Computed values

PBEsol ΔSCF on r2SCAN+rVV10 geometries run on clean Si(100)-p(2×2) with buckled dimers, C atom (bonded to 2 H, C and S) of intact adsorbed BuSH, coverage 0.85 per nm² (remark: not checked against measurements; less sure, as electrons probably drifted into a level that the hole pulls down) finished: core-level C 1s binding-energy shift (relative to C bonded to 2 H, C and S in gaseous BuSH) = -0.83 eV
PBEsol ΔSCF on r2SCAN+rVV10 geometries run on pristine AlN(10-10), C atom (in C2H6N; bonded to 3 H and N; one of 2 alike) of the adsorbed product of the step SiMe3(NMe2) → SiMe3* + NMe2*, coverage 1.08 per nm² (remark: not checked against measurements; the product may have lower forms) finished: C 1s core-level shift (CLS) from the C site with 3 H and one N as nearest neighbors in an isolated DMATMS molecule = -1.19 eV
RPBE ΔSCF on r2SCAN+rVV10 geometries run on bare Mo(110), C atom (in CH3; bonded to 3 H, and to 3 Mo of the surface) of the adsorbed product of the step InMe3 → InMe2* + Me*, coverage 0.89 per nm² (remark: not checked against measurements; the product may have lower forms) finished: C 1s core-electron binding energy shift (ΔCEBE) from C attached to 3 H and one In in gaseous Me3In, with the substrate's pre-adsorption work function φ added = -0.64 eV
HSE06 ΔSCF on r2SCAN geometries run on 4H-SiC (P63mc), Ga on Si's site, 4H polytype, charge -1, on the Si site with 4 C at 1.89 to 1.90 Å, atom: C with 3 Si at 1.84 to 1.85 Å and 1 Ga at 2.00 Å, 2.0 Å from the defect (remark: such values missed their lab check) finished: C 1s binding energy shift with respect to the corresponding site in the pristine bulk = -0.95 eV, C 1s BE shift referenced to the mean over C sites in the pristine host = -0.93 eV
HSE06 ΔSCF on r2SCAN+rVV10 geometries run on hydroxylated anatase TiO₂(001) surface (4.7 terminal OH/nm²), C atom (bonded to 3 H and N; one of 2 alike) of intact adsorbed SiMe3(NMe2), coverage 0.78 per nm² (remark: not checked against measurements; the real surface's full reconstruction is left out; at best metastable, as a reacted form is lower) finished: C 1s core-level shift (CLS) from the C site with 3 H and one N as nearest neighbors in an isolated DMATMS molecule = -0.54 eV
HSE06 ΔSCF run on SiO₂ film on (11-20)-oriented 4H-SiC, C atom (bonded to 4 Si at 1.82 to 1.88 Å; 1.8 Å from the defect's centre; 2.3 Å into the 4H-SiC from the interface) at a Si dangling bond (backed by three C) (charge 0; spin moment 1 μB; 0.8 Å into the 4H-SiC from the interface) in a stack (remark: atoms' shifts narrowly missed their lab check; one small model of the interface; the mean of any spin-split line) finished: C 1s core-level shift relative to the mean binding energy inside defect-free 4H-SiC = -0.15 eV
r2SCAN ΔSCF on r2SCAN+rVV10 geometries run on α-cristobalite SiO2(101) with 4.9 single silanols per nm², C atom (in C4H9Cl2HfO; bonded to 3 H and C; one of 3 alike) of the adsorbed product of the step O-HfCl3* + tBuOH → O-HfCl2(OtBu)* + HCl (earlier: HfCl4 binds at O-H and loses Cl as HCl), coverage 0.61 per nm² (remark: not checked against measurements; the product may have lower forms) finished: core-level C 1s binding-energy shift (relative to C bonded to 3 H and C in gaseous tBuOH) = -0.28 eV, initial-state part of the C 1s shift (relative to C bonded to 3 H and C in gaseous tBuOH) = 0.43 eV, final-state (screening) part of the C 1s shift (relative to C bonded to 3 H and C in gaseous tBuOH) = -0.71 eV
r2SCAN ΔSCF on r2SCAN+rVV10 geometries run on pristine NiAl(110), C atom (bonded to 2 H and 2 C) of intact adsorbed CpH, coverage 1.08 per nm² (remark: not checked against measurements) finished: core-level C 1s binding-energy shift (relative to C bonded to 2 H and 2 C in gaseous CpH, after adding the adsorbate-free surface's work function) = -1.23 eV, initial-state part of the C 1s shift (relative to C bonded to 2 H and 2 C in gaseous CpH, after adding the adsorbate-free surface's work function) = 1.50 eV, final-state (screening) part of the C 1s shift (relative to C bonded to 2 H and 2 C in gaseous CpH, after adding the adsorbate-free surface's work function) = -2.73 eV